Calculated properties

[r2SCAN+rVV10] monoclinic AuAgSe in P2₁, no. 4: elastic stiffness constant C11 = 36.7 GPa, elastic stiffness constant C12 = 22.1 GPa, elastic stiffness constant C13 = 27.4 GPa, elastic stiffness constant C22 = 82.5 GPa, elastic stiffness constant C23 = 46.1 GPa, elastic stiffness constant C33 = 83.9 GPa
[r2SCAN+rVV10] K3CeP2S8 in P21/c (remark: elastically unstable): elastic stiffness constant C11 = 35.3 GPa, elastic stiffness constant C12 = 13.9 GPa, elastic stiffness constant C13 = 15.7 GPa, elastic stiffness constant C22 = 36.9 GPa, elastic stiffness constant C23 = 13.5 GPa, elastic stiffness constant C33 = 30.9 GPa
[DFT (r2SCAN)] Sr2LaGa4 in Immm: elastic stiffness constant C11 = 110 GPa, elastic stiffness constant C12 = 18.7 GPa, elastic stiffness constant C13 = 22.0 GPa, elastic stiffness constant C22 = 68.1 GPa, elastic stiffness constant C23 = 31.7 GPa, elastic stiffness constant C33 = 60.1 GPa
[DFT (r2SCAN)] Y3NiGe3 in C2/m: elastic stiffness constant C11 = 175 GPa, elastic stiffness constant C12 = 52.6 GPa, elastic stiffness constant C13 = 32.9 GPa, elastic stiffness constant C22 = 179 GPa, elastic stiffness constant C23 = 68.1 GPa, elastic stiffness constant C33 = 171 GPa
[DFT (r2SCAN)] LiErSe2 in R-3m: elastic stiffness constant C11 = 106 GPa, elastic stiffness constant C12 = 27.6 GPa, elastic stiffness constant C13 = 20.4 GPa, elastic stiffness constant C33 = 71.9 GPa, elastic stiffness constant C44 = 20.0 GPa, elastic stiffness constant C14 = -3.0 GPa
[r2SCAN+rVV10] triclinic C₁₀H₂₀CaN₂O₈S₂ in P-1, no. 2: elastic stiffness constant C44 = 22.2 GPa, elastic stiffness constant C55 = 22.1 GPa, elastic stiffness constant C66 = 12.8 GPa, elastic stiffness constant C14 = -1.7 GPa, elastic stiffness constant C15 = -7.2 GPa, elastic stiffness constant C16 = -2.7 GPa
[DFT (r2SCAN)] tetragonal IrRhCaAs₂ in I-4m2, no. 119 (remark: elastically unstable): elastic stiffness constant C11 = 194 GPa, elastic stiffness constant C12 = 97.9 GPa, elastic stiffness constant C13 = 67.1 GPa, elastic stiffness constant C33 = 96.9 GPa, elastic stiffness constant C44 = -12.8 GPa, elastic stiffness constant C66 = 85.1 GPa
[DFT (r2SCAN)] orthorhombic K₂SbO₆P in Pnma, no. 62: elastic stiffness constant C44 = 0.7 GPa, elastic stiffness constant C55 = 14.3 GPa, elastic stiffness constant C66 = 29.6 GPa
[r2SCAN+U] monoclinic V₂OF₄ in C2/c, no. 15: elastic stiffness constant C46 = -18.6 GPa
[DFT (r2SCAN)] orthorhombic RuFe₅Ti₆ in Immm, no. 71: elastic stiffness constant C44 = 92.4 GPa, elastic stiffness constant C55 = 161 GPa, elastic stiffness constant C66 = 92.0 GPa
[DFT (r2SCAN)] monoclinic Mg₆Y₃Ca in P2₁/m, no. 11: elastic stiffness constant C11 = 79.9 GPa, elastic stiffness constant C12 = 21.9 GPa, elastic stiffness constant C13 = 14.5 GPa, elastic stiffness constant C22 = 82.9 GPa, elastic stiffness constant C23 = 10.5 GPa, elastic stiffness constant C33 = 90.3 GPa
[DFT (r2SCAN)] ZnGa6Sn in P-1: elastic stiffness constant C44 = 15.1 GPa, elastic stiffness constant C55 = 36.3 GPa, elastic stiffness constant C66 = 22.9 GPa, elastic stiffness constant C14 = -5.2 GPa, elastic stiffness constant C15 = -2.0 GPa, elastic stiffness constant C16 = -10.5 GPa
[DFT (r2SCAN)] monoclinic VNaTeO₅ in P2₁/c, no. 14: elastic stiffness constant C46 = 4.3 GPa
[DFT (r2SCAN)] MAB phase Mn2AlB2 in Cmmm: elastic stiffness constant C11 = 381 GPa, elastic stiffness constant C12 = 97.1 GPa, elastic stiffness constant C13 = 40.8 GPa, elastic stiffness constant C22 = 315 GPa, elastic stiffness constant C23 = 63.2 GPa, elastic stiffness constant C33 = 197 GPa
[DFT (r2SCAN)] orthorhombic Ag₅Mg₅Ca₂ in Pmmm, no. 47: elastic stiffness constant C44 = 19.5 GPa, elastic stiffness constant C55 = 28.5 GPa, elastic stiffness constant C66 = 24.8 GPa
[r2SCAN+rVV10] orthorhombic ZrMgBa₂S₅ in Cmc2₁, no. 36: elastic stiffness constant C44 = 27.3 GPa, elastic stiffness constant C55 = 31.1 GPa, elastic stiffness constant C66 = 32.8 GPa
[r2SCAN+rVV10] orthorhombic ordered TlTe₀.₅S₁.₅ in Pnma, no. 62: elastic stiffness constant C11 = 27.4 GPa, elastic stiffness constant C12 = 20.6 GPa, elastic stiffness constant C13 = 9.8 GPa, elastic stiffness constant C22 = 47.0 GPa, elastic stiffness constant C23 = 20.3 GPa, elastic stiffness constant C33 = 50.1 GPa
[r2SCAN+U] triclinic ferric molybdate in P-1, no. 2: elastic stiffness constant C45 = 1.3 GPa, elastic stiffness constant C46 = 2.7 GPa, elastic stiffness constant C56 = -2.6 GPa
[r2SCAN+rVV10] monoclinic PaBa₂K₃S₆ in C2/m, no. 12: elastic stiffness constant C46 = 4.4 GPa
[DFT (r2SCAN)] monoclinic Fe₃Si₄ in C2/m, no. 12: elastic stiffness constant C46 = 16.3 GPa
[DFT (r2SCAN)] trigonal WPtSrO₆ in P312, no. 149: elastic stiffness constant C11 = 206 GPa, elastic stiffness constant C12 = 114 GPa, elastic stiffness constant C13 = 69.1 GPa, elastic stiffness constant C33 = 103 GPa, elastic stiffness constant C44 = 40.4 GPa, elastic stiffness constant C15 = 11.7 GPa
[r2SCAN+rVV10] triclinic C₆H₈Cu₂I₂N₂ in P-1, no. 2: elastic stiffness constant C11 = 21.1 GPa, elastic stiffness constant C12 = 11.5 GPa, elastic stiffness constant C13 = 10.9 GPa, elastic stiffness constant C22 = 31.8 GPa, elastic stiffness constant C23 = 13.9 GPa, elastic stiffness constant C33 = 32.1 GPa
[DFT (r2SCAN)] orthorhombic Li₂NaPO₄ in Pnma, no. 62: elastic stiffness constant C44 = 58.1 GPa, elastic stiffness constant C55 = 22.8 GPa, elastic stiffness constant C66 = 58.7 GPa
[r2SCAN+rVV10] monoclinic PtMn₂S₆ in C2/m, no. 12: elastic stiffness constant C44 = 33.2 GPa, elastic stiffness constant C55 = 36.7 GPa, elastic stiffness constant C66 = 28.9 GPa, elastic stiffness constant C15 = 21.4 GPa, elastic stiffness constant C25 = 10.8 GPa, elastic stiffness constant C35 = 31.0 GPa
[DFT (r2SCAN)] tetragonal Ni₂ScGe₂Si in I4/mmm, no. 139: elastic stiffness constant C11 = 227 GPa, elastic stiffness constant C12 = 42.4 GPa, elastic stiffness constant C13 = 112 GPa, elastic stiffness constant C33 = 224 GPa, elastic stiffness constant C44 = 66.9 GPa, elastic stiffness constant C66 = 48.7 GPa
[DFT (r2SCAN)] tetragonal In₂SrBa₂O₆ in I4/mmm, no. 139: elastic stiffness constant C11 = 170 GPa, elastic stiffness constant C12 = 111 GPa, elastic stiffness constant C13 = 56.5 GPa, elastic stiffness constant C33 = 162 GPa, elastic stiffness constant C44 = 39.5 GPa, elastic stiffness constant C66 = 77.1 GPa
[DFT (r2SCAN)] tetragonal Al₂AuPd₂ in P4/mbm, no. 127 (remark: elastically unstable): elastic stiffness constant C11 = 122 GPa, elastic stiffness constant C12 = 253 GPa, elastic stiffness constant C13 = 110 GPa, elastic stiffness constant C33 = 229 GPa, elastic stiffness constant C44 = 47.2 GPa, elastic stiffness constant C66 = 45.5 GPa
[r2SCAN+rVV10] monoclinic IrCo₃Te₈ in C2/m, no. 12: elastic stiffness constant C46 = 9.6 GPa
[DFT (r2SCAN)] Mn2MoAl in Fm-3m: elastic stiffness constant C11 = 176 GPa, elastic stiffness constant C12 = 111 GPa, elastic stiffness constant C44 = 116 GPa
[DFT (r2SCAN)] LaPdGeSi2 in I4mm: elastic stiffness constant C11 = 162 GPa, elastic stiffness constant C12 = 79.8 GPa, elastic stiffness constant C13 = 71.8 GPa, elastic stiffness constant C33 = 174 GPa, elastic stiffness constant C44 = 57.9 GPa, elastic stiffness constant C66 = 50.3 GPa
[r2SCAN+rVV10] trigonal BSeF in P3m1, no. 156: elastic stiffness constant C11 = 171 GPa, elastic stiffness constant C12 = 25.6 GPa, elastic stiffness constant C13 = 3.7 GPa, elastic stiffness constant C33 = 30.4 GPa, elastic stiffness constant C44 = 7.9 GPa, elastic stiffness constant C14 = 1.7 GPa
[DFT (r2SCAN)] tetragonal AuNiY₂C in P4/mmm, no. 123: elastic stiffness constant C11 = 205 GPa, elastic stiffness constant C12 = 52.3 GPa, elastic stiffness constant C13 = 71.4 GPa, elastic stiffness constant C33 = 275 GPa, elastic stiffness constant C44 = 39.6 GPa, elastic stiffness constant C66 = 36.9 GPa